DFT results

Within SevenNet-0 (machine-learned potential), RuCoNi (Cm, #8) is found to have a formation energy per atom of 0.12 eV per atom.